formula	space group	method	spin splitting ΔE$_{VB}$ [meV]	valence-band spin-splitting coefficient α [eV Å]	magnitude of the conduction-band spin splitting [meV]	spin-splitting strength α in the conduction band [eV Å]
CeClO$_{3}$Sc	C2/m, no. 12	r2SCAN+SOC	0.00	0.00	0.00	0.00